First-principles data

formula; system; functional; remark; result
gaseous Mo(CO)(PH3); name: carbonyl(phosphine)molybdenum; B2GP-PLYP-D3(BJ)//ωB97X-D3(BJ); not checked against measurements; vertical detachment energy of the rearranged anion 2.19 eV
gaseous RhCp(CNMe); name: (cyclopentadienyl)(methyl isocyanide)rhodium; r2SCAN-D4//ωB97X-D3(BJ); not checked against measurements; vertical electron detachment energy of the anion 1.64 eV